Within r2SCAN-D4/SMD//B3LYP-D4, aqueous-phase scission of the silicon–tin bond in SiF3-SnH3 (a molecular model for SiGeSn) by the F⁻ ion (with 3 extra explicit water molecules and 1 M etchant, via an associative route) (remark: this method missed its lab check) is found to have a Gibbs energy of the first intermediate relative to the separated reactants (adduct, 25 °C) of -23.4 kJ/mol, a Gibbs energy of the second transition state relative to the separated reactants (Si-O forms, 25 °C) of -9.4 kJ/mol, a Gibbs energy of the second intermediate relative to the separated reactants (adduct, 25 °C) of -26.0 kJ/mol, a Gibbs energy of the third transition state relative to the separated reactants (Si-Sn breaks, 25 °C) of -21.1 kJ/mol, a Gibbs energy of the third intermediate relative to the separated reactants (with the bond broken and a new group on the center, 25 °C) of -44.3 kJ/mol and a Gibbs energy of the fourth transition state relative to the separated reactants (2 H transfers, 25 °C) of -35.6 kJ/mol.
aqueous Si-N acid hydrolysis of Si(NH2)2(OH)-NH2 (SiN cluster model) with H3O⁺ (with 3 extra explicit water molecules and 1 M etchant, via an associative route) was studied in r2SCAN-D4/SMD//B3LYP-D4 (remark: this method missed its lab check; a structure keeps a stray imaginary mode), where its Gibbs energy of the first intermediate relative to the separated reactants (adduct, 25 °C) equals -30.5 kJ/mol.